Task: estimate the OFR2 result for YZnRhGe2 in I-4m2.
Answer: density of states N(E) averaged over approximately EF ± 0.4 eV 0.423 states/eV per atom

Task: estimate the HSE result for Zr replacing Ta in tantalum arsenide (TaAs) in I4_1md (1 out of 18).
Answer: calculated HOMO-LUMO gap 0.000 eV

Q: What does GGA-PBEsol give for Cu2B2S2TeSe in C2 (remark: doubtful)?
A: The hole effective mass mh* harmonically averaged over directions is 0.401 m0.

Q: What does r²SCAN give for a (100) film of CuGa2AsTe2 (approximately 10 Å thick, indexed in the ordered unit cell, with Bi on the outermost As sites)?
A: The E_vac − E_VBM is 4.0 eV.

Task: estimate the r²SCAN result for HfTaC2 in P4/nmm (remark: doubtful: it includes the strain energy of another functional's geometry).
Answer: formation energy from the elements -1.0 eV/atom

Task: estimate the TM result for AgSb2Te4 in R-3m.
Answer: density of states N(E) averaged over approximately EF ± 0.2 eV 0.443 states/eV per atom

Task: estimate the rev-vdW-DF2 result for Sn4Zn4Te5Se3 in Cmm2.
Answer: density of states N(E) averaged over approximately EF ± 0.4 eV 0.131 states/eV per atom and ΔE_mix vs. Pmn21 SnZnSe2 and Pmn21 SnZnTe2 12.00 meV per atom

Q: What does mBEEF give for the (010) surface of Cu2SbTe3 in Cc (22.0 Å film)?
A: The density of states N(E) averaged over approximately EF ± 0.2 eV is 0.516 states/eV per atom.

Q: What does r²SCAN give for a (010) slab of Ti2Cu3Al in Cmmm (19.0 Å slab)?
A: The density of states N(E) averaged over approximately EF ± 0.2 eV is 0.595 states/eV per atom, the spin polarization ratio near the Fermi energy is 17.38 % and the largest single-site spin moment (m_max) is 0.685 μB.

Q: What does DSH give for SbSeCl in P6_3mc?
A: The calculated largest energy gap near the Fermi level is 1.675 eV and the calculated HOMO-LUMO gap is 1.675 eV.

Q: What does EAM (force field) give for a (010) slab of PtAuAg2 in C2/m (8.5 Å slab)?
A: The surface energy γ is 1.4 J m-2.

Task: estimate the PET-OMat-S (machine-learned potential) result for MgPb2SnSe2S2 in P2_1/m.
Answer: atomic volume 26 Å³ per atom

Q: What does PBEsol+U give for a sheet of FeWO4Cl in P4/nmm (2 monolayers) (remark: not the ground state)?
A: The net magnetic moment μ is 0.7 μ_B/atom.

Q: What does SG4 give for Si replacing Al (next to 8 Ir) in Ir4PtAl5 in P4/mmm (1 out of 20)?
A: The density of states N(E) averaged over approximately EF ± 0.4 eV is 0.223 states/eV per atom.

Task: estimate the r²SCAN result for Br replacing N in cubic indium(III) nitride (1 out of 16).
Answer: cell length a 5.090 Å, average bond length at the dopant site (4 nearest neighbors) 2.740 Å and lattice volume change on a per-atom basis 5.563 %

Task: estimate the GGA-PBEsol result for neutral interstitial N in Ti2In2N in R-3m (supercell size: 35 atoms, reference: pure elements).
Answer: defect formation enthalpy ΔHf 0.2 eV

Task: estimate the GGA-PBEsol result for SrInClBr2 in P21/m.
Answer: calculated min. direct gap 2.725 eV

Q: What does r²SCAN give for Se replacing Br in potassium tetrabromoplatinate (K2PtBr4) in P4/mmm (1 out of 16)?
A: The total spin magnetic moment of the cell is 1 μB.

Task: estimate the HSE result for the (100) surface of Hf2In5 in P4/mbm (5.1 Å film) (remark: doubtful: it includes the strain energy of another functional's geometry).
Answer: surface energy γ 1.0 J m-2

Task: estimate the v2-sregTM result for the (0001) surface of Pt3Pd in P63/mmc (9.3 Å film) (remark: doubtful).
Answer: density of states N(E) averaged over approximately EF ± 0.2 eV 1.774 states/eV per atom

Q: What does HSE give for a (110) slab of Ag5Al2 in I4/mmm (4.3 Å slab)?
A: The WF is 4.3 eV.

Task: estimate the GGA-PBEsol result for RuNiCu in Imm2.
Answer: cell length a 2.518 Å, b-axis length 3.610 Å, length of lattice vector c 7.760 Å, ρ 10.51 g/cc, mean nearest-neighbour (NN) spacing 2.518 Å and minimum nearest-neighbour distance 2.518 Å

Q: What does DFT-LDA give for neutral Al on the Mo site in TiMoAl6 in P4/mmm (supercell size: 32 atoms, reference: pure elements) (remark: doubtful: it includes the strain energy of another functional's geometry)?
A: The defect formation enthalpy ΔHf is 1.7 eV.

Q: What does r²SCAN give for Cu2AgTaSSe3 in Cm?
A: The transverse elastic wave velocity in the polycrystal is 1.774 km/s and the elastic Debye temperature θD is 202.4 K.

Q: What does M05 give for As replacing Se (site 5 of 6) in MgCdSe2 in P3m1 (1 out of 24)?
A: The calculated largest energy gap near the Fermi level is 1.629 eV, the calculated HOMO-LUMO gap is 0.000 eV, the total spin magnetic moment of the cell is 1 μB and the largest single-site spin moment (m_max) is 0.335 μB.

Q: What does GGA-PBEsol give for Cd3ZnS3Te in P1?
A: The calculated largest energy gap near the Fermi level is 0.508 eV and the calculated HOMO-LUMO gap is 0.508 eV.

Q: What does HSE give for the (010) surface of RaMg2S3 in Immm (10.4 Å film)?
A: The mean nearest-neighbour (NN) spacing is 2.598 Å, the film thickness measured between the outermost atomic centers is 8.114 Å and the minimum nearest-neighbour distance is 2.416 Å.

Task: estimate the GGA-PBEsol result for a neutral Mg-on-Cu antisite (6-fold site) in MgCu5 in F-43m (48-atom cell).
Answer: density of states N(E) averaged over approximately EF ± 0.4 eV 0.362 states/eV per atom

Q: What does HSE give for neutral Co on the Ni site in ZrCoNiZn in F-43m (32 atoms/cell)?
A: The spin polarization ratio near the Fermi energy is 39.35 % and the largest single-site spin moment (m_max) is 1.533 μB.

Q: What does r²SCAN give for SrCaHgP2 in Cmc2_1?
A: The average electron effective mass is 0.18 m0.

Task: estimate the GGA-PBEsol result for a (110) slab of Mg5Pd in P4/mmm (9.1 Å slab) (remark: doubtful).
Answer: density of states N(E) averaged over approximately EF ± 0.2 eV 0.424 states/eV per atom

Q: What does r²SCAN-L give for cesium tetrafluoroarsenate(III) (CsAsF4) in C2?
A: The average electron effective mass is 1.45 m0.